Calculations on the (H_i + Ti_Al) complex in AlN (charge -2, spin 1, about Cs symmetry, nucleus: Ti with 1 H at 1.76 Å and 4 N at 2.11 to 2.19 Å, part of the defect and with the most spin) with DD-PBE0 on HSE06 geometries (remark: transition-metal guests' couplings missed their lab check; the orbital term is left out, and may be large) yield an axial ⁴⁷Ti hyperfine coupling b (A∥ = a + 2b) of -1.45 MHz.
With harmonic transition-state theory on rev-vdW-DF2, we obtain for Al(CH2CHCH2)(CH3)* dissociation to Al(CH2CHCH2)* + CH3* on NiAl(100)-Al (remark: this method missed its lab check on barriers) a log10 of the forward rate constant in s⁻¹ (200 °C) of 8.1, a log10 of the forward rate constant in s⁻¹ (300 °C) of 8.8, a log10 of the forward rate constant in s⁻¹ (400 °C) of 9.3 and a log10 of the backward rate constant in s⁻¹ (300 °C, per site at unit coverages) of 5.1.
With rev-vdW-DF2, we obtain for an ordered monolayer of the carboxylic acid C13H10O2 (R-COOH → RCOO* + ½ H2, R = biphenyl-4-yl) on adsorbate-free Au(111) surface (4.58 × 10¹⁴ molecules/cm², 2 per cell) (remark: not checked against measurements; without the herringbone reconstruction) a reaction energy per molecule (from the uncoated surface and the gas, negative if favourable) of -0.42 eV, a reaction energy per area (from the uncoated surface and the gas, negative if favourable) of -1.9 eV/nm² and a work function of the uncoated surface of 5.48 eV.
Calculations on an In atom (bonded to 4 O; to 5 O without the defect; 2.88 Å from the defect) at an O vacancy (charge +2; the missing O was bonded to 1 In, 1 Ga and 1 Zn; nearest metals Zn at 2.4 Å, Ga at 2.8 Å, In at 2.9 Å, Ga at 3.1 Å and Ga at 3.2 Å) in a-InGaZnO (In:Ga:Zn = 1:2:1) with r2SCAN (remark: not checked against measurements; a learned potential made the glass; without the cell's charged background, about 0.2 eV higher per unit of positive charge; with the core hole its sign may differ) yield an initial-state In 1s binding-energy shift (relative to its element's mean in the defect-free film) of 1.05 eV and an initial-state In 1s binding-energy shift (relative to the same atom without the defect) of 0.40 eV.
Calculations on a C atom (in C12H21O5Ti; bonded to 3 C and Ti; C-C 1.46 to 1.53 Å, C-Ti 2.18 Å) of the adsorbed product of the step O-Ti(C5Me5)(OMe)2* + O3 → O-Ti(OMe)2(C5Me5O3)* (earlier: Ti(C5Me5)(OMe)3 binds at O-H and loses OMe as MeOH) on α-cristobalite SiO2(101) with 4.9 Q³ silanols/nm² (coverage 0.61 × 10¹⁴ cm⁻²) with HSE06 ΔSCF on r²SCAN+rVV10 geometries (remark: not checked against measurements; the product may have lower forms) yield a core-level C 1s binding-energy shift (relative to C bonded to 3 C and Ti in gaseous Ti(C5Me5)(OMe)3) of -0.03 eV.
Calculations on a pair of substitutional tantalum atoms on the Cu sublattice of Cu (#225) (108-atom host supercell) with r2SCAN (remark: this method missed its lab check on indium's pairs in Cu and Ag; the interaction reaches far, so further shells and periodic images may matter) yield a binding energy (of the most stable configuration found, positive if they attract) of 0.222 eV.
With TASK, we obtain for N on O's site near the interface of amorphous SiO2 on amorphous InGaZnO4 (6.3 Å into the amorphous InGaZnO4 from interface 2) (remark: one site in one model; includes a wider rearrangement of the stack; an unsure charge correction; the same calculation in HSE06 missed its lab check) a transition level above valence band of amorphous InGaZnO4 (+3/+2) of 1.22 eV.
Calculations on a Zn atom (bonded to 3 O; to 4 O without the defect; 1.84 Å from the defect) at an O vacancy (charge 0; the missing O was bonded to 4 Zn; nearest metals Zn at 1.6 Å, Zn at 1.7 Å, Zn at 1.8 Å, Zn at 2.5 Å and In at 3.0 Å) in In-Zn-O in the amorphous phase (In:Zn at. ratio 1:5) with r2SCAN (remark: not checked against measurements; a learned potential made the glass; it may ionize in a larger cell; with the core hole its sign may differ) yield an initial-state Zn 1s binding-energy shift (relative to its element's mean in the defect-free film) of 0.50 eV and an initial-state Zn 1s binding-energy shift (relative to the same atom without the defect) of 0.61 eV.